Computed values

crystal, system, functional, remark, result
amorphous SiO2 with 4.1 Si-CH3 per nm², "surface O atom (bonded to 2 Si, and to Hf of the adsorbate; 1.4 Å below the adsorbate-free surface's top heavy atom; one of 2 alike) beside intact adsorbed HfF4, coverage 0.69 per nm²", HSE06 ΔSCF on r²SCAN+rVV10 geometries, "its lab check passed, but had no case like this; one small patch, and a learned potential made the glass", "O 1s binding energy (referenced to the vacuum level of the adsorbate-free surface, calibrated to one measured line) 537.61 eV; O 1s binding energy shift relative to the substrate peak 0.33 eV"
"hydroxylated monoclinic HfO2(-111), with 2.3 terminal OH and 2.3 bridging OH per nm²", "surface O atom (bonded to 3 Hf, and to Hf of the adsorbate; 1.1 Å below the adsorbate-free surface's top heavy atom) beside intact adsorbed Hf(NEtMe)4, coverage 0.76 per nm²", r²SCAN ΔSCF on r²SCAN+rVV10 geometries, "its lab check passed, but had no case like this", "O 1s binding energy (referenced to the vacuum level of the adsorbate-free surface, calibrated to one measured line) 535.10 eV; O 1s binding energy shift relative to the substrate peak -0.10 eV; initial-state contribution to the substrate-referenced oxygen 1s binding-energy shift -0.03 eV; final-state relaxation term in BE(O 1s) − BE(substrate O 1s) -0.07 eV"